Compound  Case  Method  Remark  Result
fourth transition structure for aqueous-phase cleavage of Si-O in SiF<sub>3</sub>-OSiH<sub>3</sub> by F⁻ ion, as a cluster model of SiO<sub>2</sub>  2 further explicit waters, etchant at 1 mol/L, associative path; at this point: Si-O breaks  B3LYP-D4/C-PCM  -  distance between the central Si and the leaving O 2.681 Å; imaginary frequency magnitude 61 cm⁻¹
TS1, in water, for the HF<sub>2</sub>⁻ anion, accompanied by NH<sub>4</sub>⁺, cleaving the Si-O bond of Si(OSiH<sub>3</sub>)(OH)<sub>2</sub>-OH (SiO<sub>2</sub> cluster model)  3 further explicit waters, etchant at 1 mol/L, its parts already together, associative path; at this point: Si-F forms and H transfer  B3LYP-D4/C-PCM  -  distance between the central Si and the leaving O 1.660 Å; imaginary frequency magnitude 167 cm⁻¹; interatomic distance r(Si-F) for the developing bond 2.257 Å; angle between the forming bond and the leaving-group bond 80 deg
fifth intermediate in the aqueous cleavage of the Si-O bond of Si(NH2)2(OH)-OSiH3 (a cluster model of silicon oxynitride) by HF with HCl  3 further explicit waters, etchant at 1 mol/L, its parts already together, associative path; at this point: adduct  B3LYP-D4/C-PCM  -  distance between the central Si and the leaving O 1.751 Å; new-bond length d(Si–F) 1.720 Å; angle between the newly bound group and the leaving group at the reaction center 90 deg
first TS of the aqueous Si(OH)<sub>2</sub>F-OSiH<sub>3</sub> + HF reaction (Si-O bond breaking, cluster model of SiO<sub>2</sub>)  1 further explicit water, etchant at 1 mol/L, associative path; at this point: Si-F forms and 2 H transfers  B3LYP-D4/C-PCM  -  distance between the central Si and the leaving O 1.632 Å; imaginary frequency magnitude 209 cm⁻¹; interatomic distance r(Si-F) for the developing bond 2.104 Å; angle between the forming bond and the leaving-group bond 84 deg
the fourth transition state in the aqueous cleavage of the Si-O bond of Si-OH at a corner of the cube Si8O12, whose other corners bear H (a cluster model of SiO2) by water  3 further explicit waters, in pure water, associative path; at this point: Si-O breaks  B3LYP-D4/C-PCM  -  distance between the central Si and the leaving O 2.281 Å; imaginary frequency magnitude 128 cm⁻¹
intermediate in the aqueous cleavage of the Si-O bond of SiF-O at a corner of the cube Si8O12, whose other corners bear H (a cluster model of SiO2) by F⁻  3 further explicit waters, etchant at 1 mol/L, associative path; at this point: adduct  B3LYP-D4/C-PCM  -  distance between the central Si and the leaving O 1.658 Å
third intermediate in the aqueous cleavage of the Si-O bond of SiF3-OSi(OSiH3)3 (a cluster model of SiO2) by water (helped by H3PO4)  3 further explicit waters, etchant at 1 mol/L, associative path; at this point: adduct  B3LYP-D4/C-PCM  a structure keeps a stray imaginary mode  distance between the central Si and the leaving O 1.875 Å
second transition state in the aqueous cleavage of the Si-O bond of Si(CH3)F2-OSiH3 (a cluster model of a low-k organosilicate) by water (helped by H3PO4)  3 further explicit waters, etchant at 1 mol/L, associative path; at this point: H transfer  B3LYP-D4/C-PCM  -  distance between the central Si and the leaving O 1.810 Å; imaginary frequency magnitude 358 cm⁻¹
first-order saddle point on the gas-phase ligand-exchange pathway from SiH(OCH<sub>3</sub>)<sub>3</sub> + AlH<sub>3</sub> to SiH<sub>2</sub>(OCH<sub>3</sub>)<sub>2</sub> + AlH<sub>2</sub>(CH<sub>3</sub>O)  on the singlet potential energy surface  ωB97X-D3(BJ)  -  length of the breaking Si–O bond 2.39 Å; Mayer bond order of the breaking Si–O bond 0.20; length of the breaking Al–H bond 1.82 Å; Mayer bond order of the breaking Al–H bond 0.30; Si···H separation in the nascent bond 1.55 Å; BO_Mayer(Si–H) of the forming bond 0.64
first intermediate of hydrolysis of the Si-O bond of the SiO<sub>2</sub> cluster model Si(OH)<sub>3</sub>-OSi(OH)<sub>2</sub>F in water  3 further explicit waters, in pure water, associative path; at this point: adduct  B3LYP-D4/C-PCM  -  distance between the central Si and the leaving O 1.652 Å
third transition state in the aqueous cleavage of the Si-O bond of SiH(OSiH3)2-OSiH3 (a cluster model of hydrogen silsesquioxane) by HF2⁻  3 further explicit waters, etchant at 1 mol/L, associative path; at this point: Si-O breaks  B3LYP-D4/C-PCM  -  distance between the central Si and the leaving O 2.202 Å; imaginary frequency magnitude 69 cm⁻¹
second transition state in the aqueous cleavage of the Si-O bond of Si(OH)3-OPO(OH)2 (a cluster model of phosphosilicate glass) by HF with HCl  3 further explicit waters, etchant at 1 mol/L, its parts already together, associative path; at this point: Si-O breaks  B3LYP-D4/C-PCM  -  distance between the central Si and the leaving O 2.269 Å; imaginary frequency magnitude 150 cm⁻¹
second transition state in the aqueous cleavage of the Si-O bond of SiF3-OAl(OH)3⁻ (a cluster model of a silicate of Al) by water  3 further explicit waters, in pure water, associative path; at this point: H transfer  B3LYP-D4/C-PCM  -  distance between the central Si and the leaving O 1.604 Å; imaginary frequency magnitude 466 cm⁻¹
intermediate in the aqueous cleavage of the Si-O bond of Si(OSiH<sub>3</sub>)<sub>3</sub>-OH (a cluster model of SiO<sub>2</sub>) by water (helped by H<sub>2</sub>SO<sub>4</sub>)  3 further explicit waters, etchant at 1 mol/L, its parts already together, associative path; at this point: adduct  B3LYP-D4/C-PCM  -  distance between the central Si and the leaving O 1.913 Å
intermediate in the aqueous cleavage of the Si-O bond of Si(CH3)2(OH)-OH (a cluster model of a low-k organosilicate) by acid hydrolysis with H3O⁺  3 further explicit waters, etchant at 1 mol/L, associative path; at this point: adduct  B3LYP-D4/C-PCM  -  distance between the central Si and the leaving O 1.923 Å
second transition state in the aqueous cleavage of the Si-O bond of Si(OH)3-OC(O)CH3 (a cluster model of deposited SiO2) by HF  3 further explicit waters, etchant at 1 mol/L, associative path; at this point: H transfer  B3LYP-D4/C-PCM  -  distance between the central Si and the leaving O 1.870 Å; imaginary frequency magnitude 113 cm⁻¹
third transition state in the aqueous cleavage of the Si-O bond of Si(OSiH<sub>3</sub>)F<sub>2</sub>-OSiH<sub>3</sub> (a cluster model of SiO<sub>2</sub>) by water  6 further explicit waters, in pure water, associative path; at this point: Si-O breaks and H transfer  B3LYP-D4/C-PCM  -  distance between the central Si and the leaving O 2.236 Å; imaginary frequency magnitude 154 cm⁻¹
second intermediate in the aqueous cleavage of the Si-O bond of SiF<sub>3</sub>-OSiF<sub>3</sub> (a cluster model of SiO<sub>2</sub>) by water (helped by H<sub>3</sub>PO<sub>4</sub>)  3 further explicit waters, etchant at 1 mol/L, associative path; at this point: adduct  B3LYP-D4/C-PCM  -  distance between the central Si and the leaving O 1.667 Å